{"compound": "PbGe₃C₂", "space_group": "#156", "system": "P = 5 GPa", "method": "PET-MAD-S 1.6 (machine-learned potential)", "lowest ω_opt(Γ) (< 0 if imaginary) [cm⁻¹]": 61.04}
{"compound": "Ca2Sn3Al", "space_group": "Cm", "method": "r2SCAN", "formation energy [eV/atom]": -0.4}
{"compound": "CaZn₂S₂Te", "space_group": "#156", "method": "PET-MAD-S 1.6+D3(BJ) (machine-learned potential)", "elastic modulus C11 [GPa]": 75.74, "elastic modulus C12 [GPa]": 37.80, "elastic modulus C13 [GPa]": 35.00, "elastic modulus C33 [GPa]": 95.54, "elastic modulus C44 [GPa]": -1.89}
{"compound": "SrMg2Sb2O8", "space_group": "R-3", "system": "on the lattice of SrMg2P2O8", "method": "HSE06", "calculated lowest direct band-gap energy E_dir [eV]": 4.256}